Computed values

Calculations on ZrHf<sub>3</sub>SiCN<sub>2</sub> (Pm, no. 6) ((1,1) superlattice) with GGA-PBEsol yield a formation energy of -1.2 eV/atom. Calculations on InCu<sub>2</sub>Ag (P4/mmm, no. 123) with GGA-PBEsol (remark: doubtful: it includes the strain energy of another functional's geometry) yield a formation energy of 0.0 eV/atom. With WC, we obtain for ZrHf<sub>2</sub>CN<sub>2</sub> (P3m1, no. 156) (remark: doubtful: it includes the strain energy of another functional's geometry) a formation energy of -1.6 eV/atom. With PET-OMat-S (machine-learned potential), we obtain for NiPdCo (P3m1, no. 156) a formation energy of 0.1 eV/atom. With revPBE+D3(BJ), we obtain for Sn<sub>4</sub>S<sub>4</sub>Se<sub>3</sub>Te (P3m1, no. 156) (remark: doubtful: it includes the strain energy of another functional's geometry) a formation energy of -0.4 eV/atom. With r²SCAN, we obtain for Pt2BiSn (P-6m2) a formation energy of -0.4 eV/atom. Calculations on a two-dimensional structure of PbI<sub>2</sub> with r2SCAN+D3(BJ) yield a formation energy of -0.9 eV/atom. With r2SCAN+rVV10, we obtain for a two-dimensional structure of Ge<sub>2</sub>Sb<sub>2</sub>S<sub>5</sub> a formation energy of -0.2 eV/atom. Calculations on PdNiGe2 (Pmc21) with GGA-PBEsol (remark: doubtful: it includes the strain energy of another functional's geometry) yield a formation energy of -0.4 eV/atom. Calculations on Cd3ZnTeSSe2 (Pm) (2 + 2 superlattice) with GGA-PBEsol (remark: doubtful: the cells may differ in a second way, such as a distortion that only some of them made, so their differences needn't come from the stated change) yield a formation energy of -0.5 eV/atom. With PET-OMAD-S (machine-learned potential), we obtain for ZrNbCN (P4/mmm) (1 + 1 superlattice) a formation energy of -1.2 eV/atom. Calculations on ordered In<sub>0.5</sub>Ga<sub>0.5</sub>Se (Pmn2<sub>1</sub>, no. 31) with PET-OMAD-S (machine-learned potential) yield a formation energy of -0.5 eV/atom. With SCAN, we obtain for TaMoSe2S2 (P3m1) (4 + 4 superlattice) (remark: doubtful: it includes the strain energy of another functional's geometry) a formation energy of -0.9 eV/atom. Calculations on tetragonal Sn2Pb2TeSSe2 (P4/mmm) (2/2 superlattice) with PET-OMat-S (machine-learned potential) yield a formation energy of -0.4 eV/atom. With PW91, we obtain for Pd<sub>2</sub>AsPBr<sub>2</sub> (P2<sub>1</sub>, no. 4) (remark: doubtful: it includes the strain energy of another functional's geometry) a formation energy of -0.2 eV/atom. Calculations on Zr<sub>2</sub>TiHfN<sub>4</sub> (Pmm2, no. 25) ((2,2) superlattice) with GGA-PBE yield a formation energy of -1.7 eV/atom. With GGA-PBE, we obtain for Co<sub>2</sub>Fe<sub>2</sub>N (P4/mmm, no. 123) a formation energy of 0.0 eV/atom. With GGA-PBEsol, we obtain for Ge<sub>2</sub>SiCAs<sub>4</sub>O<sub>2</sub> (P1, no. 1) ((2,2) superlattice) a formation energy of -0.2 eV/atom. With DFT-LDA, we obtain for CdMnAsI (P3m1, no. 156) (remark: doubtful: it includes the strain energy of another functional's geometry) a formation energy of 0.1 eV/atom. With DFT-LDA, we obtain for ordered PbGe<sub>0.5</sub>Sn<sub>0.5</sub> (P-4m2, no. 115) a formation energy of 0.2 eV/atom. With PET-OMat-S (machine-learned potential), we obtain for NiCoFe<sub>2</sub>Mn<sub>2</sub> (P4mm, no. 99) ((2,2) superlattice) a formation energy of 0.1 eV/atom. Calculations on TaTiSi<sub>4</sub> (F222, no. 22) with GGA-PBE yield a formation energy of -0.5 eV/atom. Calculations on Zn<sub>2</sub>CdMgS<sub>3</sub>Te (Pmm2, no. 25) ((1,1) superlattice) with GGA-PBE yield a formation energy of -0.8 eV/atom. With SCAN, we obtain for InPdNiAu (P3m1, no. 156) (remark: doubtful: it includes the strain energy of another functional's geometry) a formation energy of 0.1 eV/atom. Calculations on CaPbCl4 (R-3m) (2 + 2 superlattice) with SevenNet-l3i5 (machine-learned potential) yield a formation energy of -1.8 eV/atom. Calculations on Ni<sub>2</sub>RuPdGe<sub>2</sub>Si<sub>2</sub> (Pm, no. 6) ((2,2) superlattice) with r2SCAN+rVV10 yield a formation energy of -0.4 eV/atom. With r²SCAN, we obtain for Pd<sub>4</sub>LaSrGe<sub>4</sub> (Pmmn, no. 59) ((2,2) superlattice) a formation energy of -0.8 eV/atom. With r²SCAN, we obtain for In2GaAlSb4 (P-4m2) a formation energy of -0.2 eV/atom. With GGA-PBE, we obtain for monoclinic Sn2Pb2SeSTe2 (Pm) (2/2 superlattice) a formation energy of -0.4 eV/atom. With r²SCAN, we obtain for ordered In<sub>0.5</sub>Ga<sub>0.5</sub>Sb (C222, no. 21) a formation energy of 0.0 eV/atom. When CsBr (Pm-3m) is measured, the formation enthalpy is -2.047 eV/atom (298 K). Calculations on rock salt CsBr with GGA-PBEsol yield a formation energy of -1.9 eV/atom. Calculations on a two-dimensional structure of Bi<sub>2</sub>Se<sub>3</sub> with PBE+D3(BJ) yield a formation energy of -0.3 eV/atom.